First-principles data

a-InGaZnO4 model prepared by cooling at 270 K/ps, In atom (neighbours O at 2.03, 2.13, 2.14, 2.14 and 2.59 Å; nearest metal In at 3.15 Å; 5.29 Å from the defect) at an O vacancy holding one H (charge 0; as H on metal; the missing O was bonded to 2 In, 1 Ga and 1 Zn; nearest metals Ga at 1.8 Å, Zn at 1.8 Å, In at 2.3 Å, In at 3.5 Å and In at 3.6 Å) by r2SCAN meta-GGA (remark: not checked against measurements; a learned potential made the glass; this method's Ga and In couplings were 30 to 70% too small in two measured radicals; the isotropic part lacks core polarization; this form is never the stable one in HSE06) -> ¹¹⁵In Fermi contact hyperfine coupling 281 MHz, principal ¹¹⁵In hyperfine coupling constant of least magnitude 261 MHz, A_mid(¹¹⁵In) (hyperfine principal value of intermediate magnitude) 265 MHz, largest-magnitude principal value of the ¹¹⁵In hyperfine tensor 316 MHz